Computed values

| Compound | Symmetry | Functional | Phonon-limited resistivity at 300 K, with spin-orbit coupling [μΩ cm] | Mean free path of electrons at 300 K, with spin-orbit coupling [nm] |
|---|---|---|---|---|
| cubic ruthenium osmium silicide (Ru3OsSi4) | Im-3m | phonons alone in PBEsol, at 300 K, with spin-orbit coupling | 5.03 | 37.9 |
| rhombohedral sodium tantalum tungsten oxide (Na2TaWO6) | R-3 | phonons alone in PBEsol, at 300 K, with spin-orbit coupling | 12.72 | 16.7 |